Simulation summary

Calculations on SrCa2As2 (P-3m1) with HSE06 yield a calculated direct band gap of 2.408 eV.
Calculations on La2PtAu (R-3m) with AM05 yield a formation energy per atom of -0.9 eV/atom.